First-principles data

With PBE0-D3(BJ)/SMD//B3LYP-D4 with no outer waters, we obtain for the solution equilibrium Br^- + [In(H2O)6]^3+ <=> [InBr(H2O)5]^2+ + H2O with water as the solvent (remark: the same calculation in ωB97M-V/SMD missed its lab check; the method's mean absolute error on like measurements is 8.8 log units) a log K for binding at 25 °C of 12.4. With r2SCAN-D4/SMD//B3LYP-D4 with no outer waters, we obtain for the aqueous equilibrium [Fe(NH3)5(H2O)]³⁺ + NH3 ⇌ [Fe(NH3)6]³⁺ + H2O (remark: the same calculation in ωB97M-V/SMD missed its lab check; the method's mean absolute error on like measurements is 8.8 log units) a log K for binding at 25 °C of 6.5. With ωB97M-V/C-PCM//B3LYP-D4 with no outer waters, we obtain for the reaction of [Cr(H2O)6]³⁺ with C2H7NO in water to yield [Cr(C2H7NO)(H2O)5]³⁺ and H2O (ligand, in any protonation state: ethanolamine) (remark: the same calculation in ωB97M-V/SMD missed its lab check) a log K for binding at 25 °C of 16.5. With ωB97M-V/C-PCM//B3LYP-D4 with no outer waters, we obtain for the formation of [Cu(NH3)(H2O)2]⁺ from [Cu(H2O)4]⁺ and NH3 in water with loss of 2 H2O (remark: the same calculation in ωB97M-V/SMD missed its lab check) a log K for binding at 25 °C of 7.8. Calculations on the aqueous-phase ligand exchange [Mg(H2O)6]²⁺ + C6H5O7³⁻ → [Mg(C6H5O7)(H2O)3]⁻ + 3 H2O (ligand, in any protonation state: citrate) with PBE0-D3(BJ)/SMD//B3LYP-D4 with no outer waters (remark: the same calculation in ωB97M-V/SMD missed its lab check; the method's mean absolute error on like measurements is 8.8 log units) yield a log K for binding at 25 °C of 18.3. Calculations on [Al(H2O)6]³⁺ + C2H4NO2⁻ ⇌ [Al(C2H5NO2)(OH)(H2O)4]²⁺ + H2O in water (ligand, in any protonation state: glycinate) with ωB97M-V/SMD//B3LYP-D4 with 12 explicit outer waters (remark: this method missed its lab check; the method's mean absolute error on like measurements is 1.8 log units) yield a log K for binding at 25 °C of 6.1 and a standard Gibbs free energy of reaction at 25 °C of -34.8 kJ mol⁻¹. Calculations on the aqueous equilibrium [Al(H2O)6]³⁺ + H2PO2⁻ ⇌ [Al(H2PO2)(H2O)5]²⁺ + H2O (ligand, in any protonation state: hypophosphite) with ωB97M-V/SMD//B3LYP-D4 with 12 explicit outer waters (remark: this method missed its lab check; the method's mean absolute error on like measurements is 1.8 log units) yield a log K for binding at 25 °C of 3.8 and a standard Gibbs free energy of reaction at 25 °C of -21.7 kJ mol⁻¹. With PBE0-D3(BJ)/SMD//B3LYP-D4 with 12 explicit outer waters, we obtain for aqueous complex formation ([Hg(H2O)6]^2+ + C3H3N2^- = [Hg(C3H4N2)(OH)(H2O)2]^+ + 3 H2O) (ligand, in any protonation state: imidazole) (remark: the same calculation in ωB97M-V/SMD missed its lab check; the method's mean absolute error on like measurements is 2.2 log units) a log K for binding at 25 °C of 21.9. With r2SCAN-D4/SMD//B3LYP-D4 with 12 explicit outer waters, we obtain for the solution-phase binding step Cl⁻ + [NiCl3(H2O)3]⁻ ⇄ [NiCl4(H2O)2]²⁻ + H2O (solvent: water) (remark: the same calculation in ωB97M-V/SMD missed its lab check; the method's mean absolute error on like measurements is 1.9 log units; a species may have a lower form) a log K for binding at 25 °C of -3.2. Calculations on [Fe(NH3)5(H2O)]²⁺ + NH3 ⇌ [Fe(NH3)6]²⁺ + H2O in water with LC-ωPBE-D3(BJ)/SMD//B3LYP-D4 with no outer waters (remark: the same calculation in ωB97M-V/SMD missed its lab check; the method's mean absolute error on like measurements is 8.8 log units) yield a log K for binding at 25 °C of 2.0. Calculations on aqueous complex formation ([Ni(H2O)6]^2+ + C3H6NO3^- = [Ni(C3H6NO3)(H2O)4]^+ + 2 H2O) (ligand, in any protonation state: L-serinate) with ωB97M-V/C-PCM//B3LYP-D4 with no outer waters (remark: the same calculation in ωB97M-V/SMD missed its lab check) yield a log K for binding at 25 °C of 18.8. With PBE0-D3(BJ)/SMD//B3LYP-D4 with no outer waters, we obtain for the formation of [VF6]³⁻ and H2O from [VF5(H2O)]²⁻ and F⁻ in aqueous solution (remark: the same calculation in ωB97M-V/SMD missed its lab check; the method's mean absolute error on like measurements is 8.8 log units) a log K for binding at 25 °C of 5.6.